First-principles data

a Si dangling bond (backed by three Si) near the interface of Al-doped HfO2/SiO2 on Si(001) (0.7 Å into the Si from interface 4, the lower (001) face of Si against SiO2, Fermi level at the VBM of Si, against H2 molecules) was studied in r2SCAN (remark: one site in one model; not checked against measurements), where its defect formation energy from the H-passivated site, charge state +1 equals 1.15 eV, its defect formation energy from the H-passivated site, charge state 0 equals 1.00 eV and its defect formation energy from the H-passivated site, charge state -1 equals 1.68 eV.
A Si dangling bond (backed by three Si, a centre of the Pb family) near the interface of Si(110) covered by nitrided SiO₂ (0.8 Å into Si from interface 1, EF = E_VBM(Si), H₂ molecule reference) was studied in HSE06 (remark: one site in one model; not checked against measurements), where its defect formation energy from the H-passivated site, charge state +1 equals 1.05 eV, its defect formation energy from the H-passivated site, charge state 0 equals 1.15 eV and its defect formation energy from the H-passivated site, charge state -1 equals 2.12 eV.
Within HSE06, three-coordinated Si defect (2 × Si, 1 × O neighbors) near the interface of Si(001) with Al₂O₃ (0.6 Å into the Si from interface 2, the lower (001) face of Si against Al2O3, Fermi level at the VBM of Si, against H2 molecules) (remark: one site in one model; not checked against measurements) is found to have a defect formation energy from the H-passivated site, charge state +1 of 0.92 eV, a defect formation energy from the H-passivated site, charge state 0 of 1.22 eV and a defect formation energy from the H-passivated site, charge state -1 of 1.73 eV.
an As• defect bonded to one each of Al, Ga and In near the Al2O3/In0.5Ga0.5As(001) (As-terminated) interface (0.8 Å into the In0.5Ga0.5As from interface 2, the lower As-terminated (001) face of In0.5Ga0.5As against Al2O3, Fermi level at the VBM of In0.5Ga0.5As, against H2 molecules) was studied in HSE06 (remark: one site in one model; the carrier is trapped on other atoms nearby; not checked against measurements), where its defect formation energy from the H-passivated site, charge state 0 equals 0.39 eV.